| Crystal | Symmetry | System | Functional | Magnetization M [μB/atom] |
|---|---|---|---|---|
| SrVAs2 | P21/c | - | WC | 0.25 |
| L10 MnPd | - | [100]–[001] shear strain: +1.5% | GGA-PBEsol | 0.00 |